Simulation summary

With HISS, we obtain for As substituting for Ga in D019 Fe3Ga (space group P63/mmc) (1 in 6) a D(E) averaged from about 0.4 eV below to about 0.4 eV above E_F of 0.319 states/eV per atom, a spin polarization near E_F of -35.14 %, a total spin moment m_s of the cell of 53.25 μ_B and a largest local spin magnetic moment μ_spin of 3.136 μ_B. Calculations on Al3Zn2La2 (space group No. 63) with DFT-HSE06 yield a D(E) averaged from about 0.4 eV below to about 0.4 eV above E_F of 0.405 states/eV per atom, a polycrystalline shear modulus in the Voigt-Reuss-Hill approximation of 47.46 GPa, a modulus of elasticity (Hill average) of 114.6 GPa and a ν_H of 0.207. Calculations on the Ga_Ge⁰ defect (5-fold site) in Ga4AgBa2Ge3 (space group No. 115) (cell size N_atoms = 30) with DFT-PBEsol yield a D(E) averaged from about 0.4 eV below to about 0.4 eV above E_F of 0.351 states/eV per atom. Calculations on Si substituting for P (site 2 of 6) in WMo3P6As2 (space group Cm) (1 in 18) with DFT-PBEsol yield a D(E) averaged from about 0.4 eV below to about 0.4 eV above E_F of 0.222 states/eV per atom. With OFR2, we obtain for NiCeSi4 (space group No. 63) (remark: doubtful: the average over energy may be far from the value at the Fermi level itself, and can even change the other way) a D(E) averaged from about 0.4 eV below to about 0.4 eV above E_F of 0.672 states/eV per atom. With optB88-vdW, we obtain for the Sn_Sb defect in Pd2MgSb (space group No. 225) (1 in every 8 substituted) a D(E) averaged from about 0.4 eV below to about 0.4 eV above E_F of 0.323 states/eV per atom. With DFT (LDA), we obtain for the Cu_Zn⁰ defect in ZnCu2Au (space group No. 123) (cell size N_atoms = 32) a D(E) averaged from about 0.4 eV below to about 0.4 eV above E_F of 0.290 states/eV per atom. With optPBE-vdW, we obtain for the Pd_Hf defect in CdI2-type hafnium ditelluride (1 in every 9 substituted) a D(E) averaged from about 0.4 eV below to about 0.4 eV above E_F of 0.349 states/eV per atom.